First-principles data

We ran DD-r2SCAN on interstitial O next to interstitial O in InGaZnO4 (P2/m) (with its cations ordered, net spin 0 μB at charge 0 and 1 μB at charge -1, in a metastable form at charge 0) (remark: a lower electronic state was found; it has rearranged away from the named sites; one charge is never the lowest (negative U); the pair isn't bound at some charges; one vibration describes it poorly; such values missed their lab check) and found that its Huang–Rhys factor on the q = 0 potential energy surface, starting from the q = -1 structure is 76, its effective harmonic phonon energy of the q = 0 potential energy curve in the 0/-1 configuration coordinate diagram is 36 meV and its effective harmonic phonon energy of the q = -1 potential energy curve in the 0/-1 configuration coordinate diagram is 37 meV.
We ran r²SCAN on N on Ge's site next to Sn on Ge's site in diamond-cubic Ge (Fd-3m) (net spin 1 μB at charge 0 and 0 μB at charge -1) (remark: one vibration describes it poorly; from an extrapolated curve; such values missed their lab check) and found that its Huang–Rhys factor on the q = 0 potential energy surface, starting from the q = -1 structure is 22.
We ran HISS on H in an interstitial position adjacent to Mg replacing Si in beta-Si3N4 (P6_3/m, no. 176) (total magnetic moment 1 μB for q = -2 and 0 μB for q = -3) (remark: one charge is never the lowest (negative U); it has rearranged away from the named sites; the pair isn't bound at some charges; one vibration describes it poorly; such values missed their lab check) and found that its Huang–Rhys factor on the q = -2 potential energy surface, starting from the q = -3 structure is 41, its effective harmonic phonon energy of the q = -2 potential energy curve in the -2/-3 configuration coordinate diagram is 54 meV, its Huang–Rhys factor on the q = -3 potential energy surface, starting from the q = -2 structure is 18, its effective harmonic phonon energy of the q = -3 potential energy curve in the -2/-3 configuration coordinate diagram is 103 meV and its luminescence band width at 0 K for capture of a hole by the defect with charge -3 is 0.64 eV.
When a vacancy on the Si sublattice adjacent to Sn replacing Si in quartz (SiO2) (P3_221, no. 154) (total magnetic moment 0 μB for q = -2 and 1 μB for q = -3) is calculated with HISS (remark: the same atoms are lower as another defect; a lower electronic state was found; it has rearranged away from the named sites; one charge is never the lowest (negative U); an unsure charge correction; one vibration describes it poorly; such values missed their lab check), the Huang–Rhys factor on the q = -2 potential energy surface, starting from the q = -3 structure is 100, the effective harmonic phonon energy of the q = -2 potential energy curve in the -2/-3 configuration coordinate diagram is 62 meV and the effective harmonic phonon energy of the q = -3 potential energy curve in the -2/-3 configuration coordinate diagram is 78 meV.
We ran DD-r2SCAN on Ti replacing La in hexagonal La2O3 (P-3m1, no. 164) (net magnetization 1 μB (q = 0), 0 μB (q = -1), metastable geometry for q = 0) (remark: the spin is unsure; a lower electronic state was found; one vibration describes it poorly; such values missed their lab check) and found that its Huang–Rhys factor on the q = 0 potential energy surface, starting from the q = -1 structure is 39, its effective harmonic phonon energy of the q = 0 potential energy curve in the 0/-1 configuration coordinate diagram is 26 meV, its Huang–Rhys factor on the q = -1 potential energy surface, starting from the q = 0 structure is 73 and its effective harmonic phonon energy of the q = -1 potential energy curve in the 0/-1 configuration coordinate diagram is 18 meV.
We ran HSE on a vacancy on the O sublattice adjacent to Mg replacing Hf in ordered Hf0.5Zr0.5O2 (Pc, no. 7) (O site, 2 Hf + 1 Zr neighbours at a mean 2.11 Å, net moment 0 μB at charge +2 and 1 μB at charge +1) (remark: one charge is never the lowest (negative U); one vibration describes it poorly; from an extrapolated curve; such values missed their lab check) and found that its Huang–Rhys factor on the q = +2 potential energy surface, starting from the q = +1 structure is 42 and its Huang–Rhys factor on the q = +1 potential energy surface, starting from the q = +2 structure is 150.
When a vacancy of Cd in zinc-blende CdTe (F-43m) (net spin 0 μB at charge 0 and 1 μB at charge -1) is calculated with HSE (remark: one charge is never the lowest (negative U); one vibration describes it poorly; from an extrapolated curve; such values missed their lab check), the Huang–Rhys factor on the q = 0 potential energy surface, starting from the q = -1 structure is 61 and the Huang–Rhys factor on the q = -1 potential energy surface, starting from the q = 0 structure is 100.
We ran HSE on N on O's site in bixbyite In2O3 (Ia-3) (net spin 0 μB at charge +1 and 1 μB at charge 0) (remark: one charge is never the lowest (negative U); a lower electronic state was found; one vibration describes it poorly; from an extrapolated curve; such values missed their lab check) and found that its Huang–Rhys factor on the q = 0 potential energy surface, starting from the q = +1 structure is 100.
When H in an interstitial position in CaF2 (Fm-3m, no. 225) (total magnetic moment 0 μB for q = +1 and 1 μB for q = 0) is calculated with r²SCAN (remark: one charge is never the lowest (negative U); one vibration describes it poorly; from an extrapolated curve; such values missed their lab check), the Huang–Rhys factor on the q = 0 potential energy surface, starting from the q = +1 structure is 150.
When O replacing As in cubic GaAs (total magnetic moment 1 μB for q = 0 and 0 μB for q = -1) is calculated with DD-r2SCAN (remark: one charge is never the lowest (negative U); one vibration describes it poorly; from an extrapolated curve; such values missed their lab check), the Huang–Rhys factor on the q = 0 potential energy surface, starting from the q = -1 structure is 65.
We ran HSE on F on N's site next to Sc on Ga's site in wurtzite GaN (P63mc) (net spin 0 μB at charge +2 and 1 μB at charge +1) (remark: one charge is never the lowest (negative U); one vibration describes it poorly; such values missed their lab check) and found that its Huang–Rhys factor on the q = +2 potential energy surface, starting from the q = +1 structure is 47, its effective harmonic phonon energy of the q = +2 potential energy curve in the +2/+1 configuration coordinate diagram is 29 meV, its effective harmonic phonon energy of the q = +1 potential energy curve in the +2/+1 configuration coordinate diagram is 30 meV and its luminescence band width at 0 K for capture of a hole by the defect with charge +1 is 0.49 eV.
When a vacancy on the Ti sublattice in anatase TiO2 (I4_1/amd, no. 141) (net magnetization 0 μB (q = -2), 1 μB (q = -3), metastable geometry for q = -2) is calculated with HSE (remark: one charge is never the lowest (negative U); a lower electronic state was found; one vibration describes it poorly; such values missed their lab check), the Huang–Rhys factor on the q = -2 potential energy surface, starting from the q = -3 structure is 29, the effective harmonic phonon energy of the q = -2 potential energy curve in the -2/-3 configuration coordinate diagram is 85 meV and the effective harmonic phonon energy of the q = -3 potential energy curve in the -2/-3 configuration coordinate diagram is 39 meV.